First-principles data

When Zr₂HfN₃ [Cmcm] is calculated with PET-OMAD-S (machine-learned potential), the lowest zone-center optical phonon frequency (negative if imaginary) is 129.7 cm⁻¹.
We ran optB88-vdW on VSiC₂ [P3m1] and found that its theoretical E_g is 0.00 eV.
We ran vdW-DF-cx on α-Fe₂O₃ (AFM, alternating (101̄0) planes) and found that its net magnetic moment μ is 0.00 μB/atom. In experiments on Fe2O3 (α (hematite), R-3c), the saturation moment per atom is 0.002 μB (in a saturating field, along perpendicular to [111], weak ferromagnetic moment of canted antiferromagnet).
We ran PBE+D3(BJ) on Al₂Mg₃N₄ [C2/c] ((010) plane strained biaxially by -2.25%, remaining dimensions unchanged) and found that its theoretical E_g^dir is 3.128 eV.
When SnPb₃STe₃ [P4/mmm] (+1% equibiaxial strain in (001)) is calculated with GGA-PBEsol, the atomic volume is 31.6 Å3/atom.
When SnZrSe₄ [P3̄m1] (-2.4% equibiaxial strain in (0001)) is calculated with MACE-MPA-0+D3(BJ) (machine-learned potential), the E_strained − E_unstrained is 11.77 meV per atom and the average in-plane stress (tensile positive) is -3.299 GPa.
We ran r2SCAN+D3(BJ) on Ta₃SbO₁₀ [Pmm2] and found that its formation energy is -2.65 eV per atom.
We ran GGA-PBE on BaSrHf2O6 [P4/mmm] (-2% uniaxial strain along [001]) and found that its theoretical E_g^dir is 3.791 eV.
We ran HSE06@PBE on AlBN₂ [R3m] ((0001) plane strained biaxially by +2%, remaining dimensions unchanged) and found that its theoretical E_g is 4.51 eV.
When Co₂FeSi [Fm3̄m] (-0.5% equibiaxial strain in (001)) is calculated with MACE-MPA-0 (machine-learned potential), the atomic volume is 11.0 Å3/atom.
When L10 FePd [P4/mmm] is calculated with MACE-MPA-0 (machine-learned potential), the formation energy is -0.05 eV per atom.
When ordered Sc₀.₅In₀.₅N [P4/mmm] (uniaxially strained by +3% along [001], zero transverse strain) is calculated with GGA-PBEsol, the E_strained − E_unstrained is 8.765 meV per atom and the stress along the uniaxial loading direction (positive for tension) is 7.762 GPa.
We ran GGA-PBE on Sc₂O₃ [P6/mmm] and found that its lowest zone-center optical phonon frequency (negative if imaginary) is 145.1 cm⁻¹ and its relative permittivity ε_r (electronic contribution, averaged over directions) is 4.077. In experiments on Sc2O3 (Ia-3), the electronic permittivity is 3.96 (square of refractive index).
When ordered In₀.₂Ga₀.₈P [I4̄] is calculated with GFN1-xTB (tight binding), the atomic volume is 23.0 Å3/atom.
We ran AM05 on AgCuCo₂Nb₂ [Pmma] (under +4.5% shear between [100] and [010]) and found that its net magnetic moment μ is 0.15 μB/atom.
When zincblende Si₀.₅Ge₀.₅ [F4̄3m] is calculated with HSEsol, the theoretical E_g^dir is 2.212 eV.